{"compound": "Sr2TaNO3", "space_group": "Immm", "method": "HSE06", "lattice parameter a [Å]": 4.004, "unit-cell edge length b [Å]": 4.053, "cell length c [Å]": 12.65, "D_calc [g/cm3]": 6.766, "avg. NN distance rNN [Å]": 2.144, "minimum distance from Sr to its nearest neighbors [Å]": 2.463}
{"compound": "BaSrIr2O6", "space_group": "P3m1", "method": "r²SCAN", "lattice parameter a [Å]": 5.695, "cell length c [Å]": 5.175, "D_calc [g/cm3]": 8.057, "avg. NN distance rNN [Å]": 2.155}
{"compound": "Co6HfTaTiSi6", "space_group": "Fmm2", "system": "at 5 GPa", "method": "PBEsol", "density of states N(E) averaged over approximately EF ± 0.4 eV [states/eV per atom]": 0.538}
{"compound": "HfFeRhAl", "space_group": "F-43m", "method": "MACE-MPA-0 (machine-learned potential)", "volume [A^3/atom]": 14.6}
{"compound": "CH4Bi2O", "space_group": "P-421m", "system": "P = 3 GPa", "method": "r²SCAN+D3(BJ)", "D_calc [g/cm3]": 5.164, "avg. NN distance rNN [Å]": 1.370, "mean Bi-site bond distance (CN = 2) [Å]": 2.137}
{"compound": "In2STe2", "space_group": "R-3m", "method": "rev-vdW-DF2", "calculated energy gap [eV]": 0.00}
{"compound": "Pt5Ag", "space_group": "P4/mmm", "system": "ε_biax = +1.6% in the (100) plane", "method": "LDA", "volume [A^3/atom]": 15.2}
{"compound": "GeHBr3", "space_group": "P63", "method": "r²SCAN+D3(BJ)", "volume [A^3/atom]": 30.2}
{"compound": "Mg2SnO3", "space_group": "P2/m", "method": "r²SCAN-L", "volume [A^3/atom]": 12.2}
{"compound": "ordered Ta0.5Nb0.5Rh3", "space_group": "P4/mmm", "system": "under biaxial strain of -4.5% in the (001) plane, other dimensions fixed", "method": "r²SCAN", "density of states N(E) averaged over approximately EF ± 0.2 eV [states/eV per atom]": 0.445, "energy difference ΔE with respect to the unstrained lattice [meV per atom]": 137.7, "average in-plane normal stress (+ tensile, − compressive) [GPa]": -37.57}
{"compound": "TaCrSi3C5", "space_group": "P3m1", "method": "r²SCAN", "volume [A^3/atom]": 11.3}
{"compound": "Ag2In2GaSn3", "space_group": "C222", "method": "HSEsol", "remark": "doubtful: it relaxed to a cell whose proportions differ from the given one's by over 8%", "density of states N(E) averaged over approximately EF ± 0.2 eV [states/eV per atom]": 0.334}